Computed values

* Mg2HgS2Te in Imm2, on the lattice of Cd2HgS2Te: HSE06 hybrid DFT calculated band gap 1.59 eV
* Cl5MoNa2O in I4mm: PET-OMat-S (machine-learned potential) (remark: without LO-TO splitting) highest zone-center phonon 883 cm⁻¹
* Hf2Se4Te2Zr in P3m1: rev-vdW-DF2 volume 26.5 Å³ per atom
* GeTaW in P-62m: MS-B86bl (remark: doubtful: it includes the strain energy of another functional's geometry) formation energy -0.18 eV per atom
* CoTa2 in I4/mcm, -0.8% strain applied along the [001] axis: r2SCAN meta-GGA (remark: doubtful: the average over energy may be far from the value at the Fermi level itself, and can even change the other way) density of states within about 0.2 eV of the Fermi level 0.816 states/eV per atom
* Ag8Ni in I4/mmm, +1.5% (001) biaxial strain: DFT (PBEsol) volume 16.1 Å³ per atom
* Hg7Se5Te2 in R3m: Stillinger-Weber (force field) bulk modulus 48 GPa
* ZnAl3AsTe4 in P1: HSE06 hybrid DFT calculated smallest direct gap 2.490 eV
* Ca3O4Pb in Pm-3m: PBEsol+D3 electron effective mass 0.67 electron masses
* Fe2Ge2Mg2N in C2/m: r2SCAN meta-GGA shortest distance from N to its first shell of neighbours 1.715 Å, longest distance from N to its first shell of neighbours 1.715 Å
* AgCu5Ru2 in P3m1, +3% strain applied along the [0001] axis: PET-OMat-S (machine-learned potential) volume 13.5 Å³ per atom
* As2Mo2P in Cm: HSE06 hybrid DFT (remark: doubtful: it includes the strain energy of another functional's geometry) formation energy -0.38 eV per atom
* MgCd2Hg2Se5 in C2: HSE06 hybrid DFT calculated band gap 1.09 eV
* Cd2Hg2Zn4SeS7 in Pm, +4.5% shear strain between [010] and [001]: DFT (PBEsol) hole mass (harmonic mean over directions) 0.250 m_e, energy relative to the unstrained cell 2.437 meV/atom, shear stress 0.768 GPa
* CuSSb in Pmn2_1: r²SCAN+D3(BJ) density of states within about 0.2 eV of the Fermi level 0.341 states/eV per atom
* Nb2CrFe3 in P63/mmc, +1.2% uniaxial strain along [0001]: DFT (PBEsol) volume 12.7 Å³ per atom
* SiF4 in C2/c: r²SCAN+D3(BJ) calculated smallest direct gap 8.951 eV
* gray selenium, +1.5% shear deformation between [11-20] and [0001]: mBJ reflectance at 589 nm 28.84 %, refractive index at 589 nm 3.289, extinction coefficient at 589 nm 0.301, refractive index at 193 nm 1.885, extinction coefficient at 193 nm 0.905; vs expt.: unstrained Se (P3121): refractive index = 2.79 (single crystal, at 1060 nm, in the basal plane, 293 K)
* Mg3Pd4Ga2 in P-3m1: r2SCAN meta-GGA density 7.635 g/cm³, mean distance to the nearest neighbour 2.667 Å, lattice constant a 4.376 Å, lattice constant c 8.368 Å, mean distance from the Ga site to its 14 nearest neighbours 2.883 Å
* MnPd3Zn4 in P4/mmm: r2SCAN meta-GGA calculated band gap 0.00 eV
* MgAu5Sn in P4/mmm: HSEsol (remark: without LO-TO splitting) highest zone-center phonon 229 cm⁻¹
* AgBa2KSb2 in P-6m2: DFT (PBEsol) volume 34.3 Å³ per atom
* BiO6Sr2Ta in C2/m: MACE-MPA-0+D3(BJ) (machine-learned potential) shear modulus (Hill average) 46.39 GPa, Young's modulus (Hill average) 124.2 GPa, Poisson's ratio (Hill average) 0.339, longitudinal speed of sound in a polycrystal 5.095 km/s, transverse speed of sound in a polycrystal 2.515 km/s, elastic Debye temperature 341.1 K
* NV6Zn2 in P4/mmm: DFT (PBEsol) formation energy -0.37 eV per atom